an O vacancy near the interface of amorphous HfO2 on amorphous InGa3Zn2O8, 4.4 Å into the amorphous HfO2 from interface 1, at a site bonded to 3 Hf, Fermi level at the VBM of amorphous InGa3Zn2O8, against O2 molecules by DFT (r2SCAN) (remark: one site in one model; the defect moves or rebonds away from this site; a lower structure may be missing; not checked against measurements) => defect formation energy in charge state +2 -1.78 eV
w-AlN, Mo substitutional on Al (Mo_Al), defects of charge +3 at 1×10²⁰ cm⁻³, no scattering by free electrons or holes, mean over crystal directions by PBEsol (partly with r2SCAN force constants) + T-matrix and Boltzmann transport (remark: the same calculation in r2SCAN missed its lab check on dopants that give free carriers; the defect's scattering is probably a little low; from a small supercell, whose images affect the defect strongly) => κ_ph at 300 K for a 20 nm phonon-boundary scattering length 23.5 W/(m K), κ_ph at 300 K for a 100 nm phonon-boundary scattering length 42.3 W/(m K), κ_ph at 300 K for a 1000 nm phonon-boundary scattering length 66.3 W/(m K)
In-Ga-Zn oxide (amorphous, 2:1:1 metal atomic ratio), O atom (bonded to 1 In, 1 Ga and 1 Zn; 3.04 Å from the defect) at an O vacancy holding two H (charge +2; as one H on metal and a hydroxyl; the missing O was bonded to 1 In, 1 Ga and 1 Zn; nearest metals Ga at 1.8 Å, Zn at 2.1 Å, In at 2.1 Å, Ga at 3.0 Å and Zn at 3.6 Å) by LAK on r2SCAN geometries (remark: such values missed their lab check; a learned potential made the glass; includes a lasting rearrangement of the glass) => electric quadrupole coupling constant C_Q of the O-17 nucleus 4.17 MHz
polar-face SiO2/4H-SiC structure with one Si atom near the interface replaced by C, depth 3.2 Å in 4H-SiC from interface 1, Si-face (0001) 4H-SiC/SiO2, 4-fold C-coordinated site by hybrid DFT (HSE06) (remark: one site in one model) => net spin moment of the cell at charge +1 1 Bohr magnetons, length of the shortest bond formed by the C atom, with C, in the +1 charge state 1.522 Å, IAO partial charge on C (charge state +1) 0.21 e, Hirshfeld spin population of the most spin-polarized atom, C, charge state +1 0.59 Bohr magnetons
gas-phase reaction CoCp2 + HF → CoCpF + CpH by ωB97M(2)//PBE0-D3(BJ) (remark: not checked against measurements; far from the other functionals; a ground state's spin is unsure) => reaction enthalpy change, ΔH_rxn (298 K) 187.3 kJ mol⁻¹
diamond cubic Si in Fd-3m, Ge-vacancy complex (Ge_Si–Vac_Si), total spin moment of 0 μB in the +2 charge state and 1 μB in the +1 charge state by DFT (r2SCAN) (remark: one charge would lose its carrier to a band; such values missed their lab check) => relaxation energy in charge state +2, from the equilibrium geometry of charge state +1 0.07 eV, S_HR in charge state +2, from the geometry of charge state +1 5.6, effective mode energy in charge state +2, one-dimensional +2/+1 configuration coordinate 13 meV, relaxation energy in charge state +1, from the equilibrium geometry of charge state +2 0.06 eV, S_HR in charge state +1, from the geometry of charge state +2 4.3, effective mode energy in charge state +1, one-dimensional +2/+1 configuration coordinate 13 meV
LaRu2Al2B in P4/mmm, r2SCAN-optimized geometry by LAK + Boltzmann transport with a constant mean free path (remark: the same calculation in r2SCAN missed its lab check) => low-field ordinary Hall constant at 295 K for a field applied along the a direction (positive if hole-like) 8.31 ×10⁻¹⁰ m³/C, ordinary Hall coefficient R_0 in the low-field limit (T = 295 K, H ∥ c, negative for electrons) 1.65 ×10⁻¹⁰ m³/C, direction-averaged initial slope dρ_H/dB of the ordinary Hall resistivity at 295 K (negative if electron-like) 6.09 ×10⁻¹⁰ m³/C
hydroxylated m-HfO2(-111), OH_t = 2.3 nm⁻² and OH_br = 2.3 nm⁻² (t = terminal, br = bridging), reaction O-H* + GaEt3 → O-GaEt2* + C2H6 (first ligand exchange), 1.31 nm² surface cell by r2SCAN+rVV10 => zero-point energy correction to the adsorption energy before reaction 0.00 eV
fcc Ir(111) roughened by a compact island of about half a monolayer of its own atoms, surface area per cell: 102 Å² by LAK + Boltzmann transport (remark: the same calculation in r2SCAN missed its lab check) => drift-momentum loss fraction 1 − p on electron scattering (specular = 0) 0.831, (ρ − ρ_bulk)·d per surface of a thick film 4.92 μΩ cm nm
CH3CH2CH3 adsorbed on Si-terminated ZrSi2(021) (axes c < a < b) by optB88-vdW//rev-vdW-DF2 (remark: the same calculation in rev-vdW-DF2 missed its lab check on binding energies) => harmonic ΔG_ads at 200 °C, 10 Pa 0.71 eV, harmonic ΔG_ads at 300 °C, 10 Pa 0.93 eV, harmonic ΔG_ads at 400 °C, 10 Pa 1.14 eV
Si–Ge bond oxidation in SiHF2-GeH3 (SiGe model cluster) by aqueous HO2⁻, with 3 extra water molecules treated explicitly, 1 mol L⁻¹ etchant, oxidation via a multistep mechanism by B3LYP-D4/C-PCM (remark: this method missed its lab check; ωB97M-V's barriers for Ge and SiGe are far above those from measured etch rates) => Gibbs free energy increase at 25 °C between the two points that define the ωB97M-V barrier 24.3 kJ mol⁻¹
Si2N2O in Cmc21, Sb on Si's site, charge 0, spin 1/2, about C1 symmetry by DD-PBE0 on HSE06 geometries => total spin population on the N atoms 0.35 electrons, total spin population on the O atoms 0.25 electrons, total spin population on the Sb atoms 0.38 electrons, total spin population on the Si atoms 0.02 electrons
gaseous Rh(OH)3, name: trihydroxorhodium by ωB97M-V without VV10//ωB97X-D3(BJ) (remark: not checked against measurements) => mean static electronic polarizability ⟨α⟩ 7.78 Å3
sp²-bonded amorphous BN, one Xe atom by rev-vdW-DF2 on r2SCAN+rVV10 geometries (remark: not checked against measurements; the glass is a bond-switching model) => solution energy E_sol at the lowest-energy site (gas-phase reference, negative = bound, median over 5 simulation cells) -0.12 eV
4H-SiC in P63mc, Ir on Si's site, 4H polytype, hexagonal (h) Si site, charge +1 by DFT (r2SCAN) => distance of the iridium atom from its nominal lattice position 0.02 Å
gaseous C2F3I⁺, doublet, cation of: trifluoroiodoethylene by ωB97X-D3(BJ) => energy of zero-point vibrations 0.541 eV, lowest harmonic wavenumber ν̃_min 114 cm-1, highest harmonic frequency ω_max 1615 cm-1